DFT results

According to DFT-r2SCAN, YZr$_{2}$Co$_{9}$ (space group R$\bar{3}$m, no. 166) has a calculated band gap of 0.00 eV.
According to DFT-HSE06, KInS$_{2}$ (space group R$\bar{3}$m, no. 166) has a calculated band gap of 2.93 eV.